Computed values

Within r²SCAN, tetragonal MnNiCu₂ intermetallic (space group I-4m2, no. 119) is found to have a Fermi-level DOS projected onto Mn 3d orbitals (per eV per Mn atom) of 0.31, a Fermi-level DOS projected onto Ni 3d orbitals (per eV per Ni atom) of 0.40 and a Fermi-level DOS projected onto Cu 3d orbitals (per eV per Cu atom) of 0.076.
MoIr5 (space group Cmmm) was studied in r²SCAN, where its Mo 4d PDOS per atom integrated over occupied states equals 5.1, its mean energy of the filled molybdenum 4d states measured from the Fermi level equals -3.85 eV, its Ir 5d PDOS per atom integrated over occupied states equals 7.8 and its mean energy of the filled iridium 5d states measured from the Fermi level equals -3.82 eV.
Within r²SCAN, rhombohedral NaLa₂SbO₆ (space group R-3, no. 148) is found to have a r2SCAN E_g w/o SOC of 4.70 eV.
Within r²SCAN, tetragonal SrMgPt₂In intermetallic (space group I-4m2, no. 119) is found to have an ε_2 at 0.5 eV excluding the intraband (Drude) term of 44, an ε_2 at 0.75 eV excluding the intraband (Drude) term of 27, an ε_2 at 1 eV excluding the intraband (Drude) term of 29, an ε_2 at 1.25 eV excluding the intraband (Drude) term of 19, an ε_2 at 1.5 eV excluding the intraband (Drude) term of 12 and an ε_2 at 2 eV excluding the intraband (Drude) term of 11.